Calculated properties

compound; case; method; remark; slope of the formation energy with tensile biaxial strain in the (001) plane (charge +1, Fermi level at the valence band top) [meV/%]; slope of the formation energy with tensile strain under uniaxial stress along [100] (charge +1, Fermi level at the valence band top) [meV/%]
m-hafnium dioxide; Ti_Hf, in its lowest form at each charge; HSE06; "the supercell may bias an open shell's anisotropy; not checked against measurements"; 102; 45